{"compound": "NaZn2InTe4", "space_group": "#121", "method": "r²SCAN+rVV10", "remark": "without LO-TO splitting", "top zone-centre optical mode [cm-1]": 216}
{"compound": "BiGa2Se4", "space_group": "P4/nnc", "method": "r²SCAN+rVV10", "remark": "without LO-TO splitting", "top zone-centre optical mode [cm-1]": 296}